| Formula | Symmetry | Case | Method | Remark | Result |
|---|---|---|---|---|---|
| Cr₂CuAgO₄ | C2/m | +4.5% shear deformation between [100] and [010] | GGA-PBEsol | - | mean distance to the nearest neighbour 1.940 Å; shortest distance from O to its first shell of neighbours 1.890 Å; longest distance from O to its first shell of neighbours 2.033 Å |
| BiCl3 | - | sheet, +1.2% biaxial strain in its plane | GGA-PBEsol | - | mean distance to the nearest neighbour 2.725 Å; height between the outermost atoms 3.094 Å; shortest distance from Cl to its first shell of neighbours 2.725 Å; longest distance from Cl to its first shell of neighbours 2.725 Å |
| Sn₃GeTe₄ | - | two-dimensional structure | GGA-PBE | - | mean distance to the nearest neighbour 2.967 Å; height between the outermost atoms 2.567 Å; lattice constant a 7.817 Å; mean distance from the Te site to its 4 nearest neighbours 3.025 Å |
| Ga₂NP | P3m1 | -3.6% equibiaxial strain in (0001), other strain components zero | GGA-PBEsol | - | mean distance to the nearest neighbour 2.025 Å; shortest distance from P to its first shell of neighbours 2.212 Å; longest distance from P to its first shell of neighbours 2.316 Å |
| AlGaSc₃N₅ | I4mm | +1.5% equibiaxial strain in (001), other strain components zero | r²SCAN | - | mean distance to the nearest neighbour 2.123 Å; shortest distance from Al to its first shell of neighbours 2.072 Å; longest distance from Al to its first shell of neighbours 2.233 Å |
| GeSiO4 | F-43m | on the lattice of ZrSiO4 | GGA-PBE | - | mean distance to the nearest neighbour 1.747 Å; mean distance from the Ge site to its 4 nearest neighbours 1.868 Å |
| PbSb2O6-type SrSb₂O₆ | P3̄1m | -3.6% equibiaxial strain in (0001), other strain components zero | GGA-PBE | - | mean distance to the nearest neighbour 2.046 Å; shortest distance from Sb to its first shell of neighbours 1.990 Å; longest distance from Sb to its first shell of neighbours 1.990 Å |
| MoTaAs₂Cl₂ | P6̄m2 | lattice parameters set to TaMoP₂Cl₂ values | PBE+D3(BJ) | - | mean distance to the nearest neighbour 2.536 Å; mean distance from the As site to its 3 nearest neighbours 2.564 Å |
| YSc2Ga2N5 | R-3m | on the lattice of YSc2In2N5 | GGA-PBE | - | mean distance to the nearest neighbour 2.320 Å; mean distance from the Ga site to its 6 nearest neighbours 2.297 Å |
| CoO | I4̄m2 | +3.6% shear deformation between [110] and [001] | GGA-PBE | - | mean distance to the nearest neighbour 1.944 Å; shortest distance from Co to its first shell of neighbours 1.944 Å; longest distance from Co to its first shell of neighbours 1.956 Å |
| YScGaN3 | P3m1 | on the lattice of YScInN3 | GGA-PBE | - | mean distance to the nearest neighbour 2.316 Å; mean distance from the Ga site to its 6 nearest neighbours 2.303 Å |
| Ti₂ZrBa₃O₉ | Amm2 | +2% equibiaxial strain in (001), other strain components zero | r²SCAN | - | mean distance to the nearest neighbour 2.137 Å; shortest distance from Ti to its first shell of neighbours 1.868 Å; longest distance from Ti to its first shell of neighbours 2.184 Å |
| CrNbTe4 | - | sheet, +2% biaxial strain in its plane | GGA-PBE | - | mean distance to the nearest neighbour 2.746 Å; height between the outermost atoms 3.523 Å; shortest distance from Cr to its first shell of neighbours 2.733 Å; longest distance from Cr to its first shell of neighbours 2.735 Å |
| Ta₂O₅ | Cmmm | +2% equibiaxial strain in (100), other strain components zero | GGA-PBE | - | mean distance to the nearest neighbour 1.972 Å; shortest distance from O to its first shell of neighbours 1.935 Å; longest distance from O to its first shell of neighbours 2.277 Å |
| Al₃Sc₄N₇ | R3̄m | +2% equibiaxial strain in (0001), other strain components zero | r²SCAN | - | mean distance to the nearest neighbour 2.173 Å; shortest distance from Al to its first shell of neighbours 2.123 Å; longest distance from Al to its first shell of neighbours 2.143 Å |
| SnSiO₄ | F4̄3m | lattice parameters set to GeSiO₄ values | GGA-PBEsol | doubtful | mean distance to the nearest neighbour 1.592 Å |
| chalcopyrite MgSiP₂ | - | +3% equibiaxial strain in (001), other strain components zero | GGA-PBE | - | mean distance to the nearest neighbour 2.382 Å; shortest distance from Si to its first shell of neighbours 2.302 Å; longest distance from Si to its first shell of neighbours 2.302 Å |
| BP | - | two-dimensional structure | GGA-PBEsol | - | mean distance to the nearest neighbour 1.848 Å; height between the outermost atoms 0.000 Å; lattice constant a 3.201 Å; mean distance from the P site to its 3 nearest neighbours 1.848 Å |
| TlGaSe2 | I222 | +3% uniaxial strain along [010], other dimensions held | GGA-PBE | - | mean distance to the nearest neighbour 2.729 Å; shortest distance from Ga to its first shell of neighbours 2.471 Å; longest distance from Ga to its first shell of neighbours 4.099 Å |
| Hg₂K₂PSb | P6̄m2 | lattice parameters set to K₂Hg₂AsSb values | GGA-PBEsol | - | mean distance to the nearest neighbour 2.998 Å; mean distance from the P site to its 3 nearest neighbours 2.704 Å |
| ScAlO3 | C2/m | +4.5% biaxial strain in the (001) plane, other dimensions held | GGA-PBEsol | - | mean distance to the nearest neighbour 1.864 Å; shortest distance from Sc to its first shell of neighbours 2.070 Å; longest distance from Sc to its first shell of neighbours 2.291 Å |
| CoVSi | F4̄3m | -3% equibiaxial strain in (001), other strain components zero | GGA-PBEsol | - | mean distance to the nearest neighbour 2.275 Å; shortest distance from Si to its first shell of neighbours 2.275 Å; longest distance from Si to its first shell of neighbours 2.275 Å |
| Ga₆N₅P | Cm | +4.5% equibiaxial strain in (001), other strain components zero | GGA-PBEsol | - | mean distance to the nearest neighbour 2.028 Å; shortest distance from N to its first shell of neighbours 1.987 Å; longest distance from N to its first shell of neighbours 2.100 Å |
| defect chalcopyrite Ga₂CdS₄ | I4̄ | under uniaxial strain of +3% in the [100] direction, other dimensions fixed | GGA-PBEsol | - | mean distance to the nearest neighbour 2.342 Å; shortest distance from Cd to its first shell of neighbours 2.532 Å; longest distance from Cd to its first shell of neighbours 2.537 Å |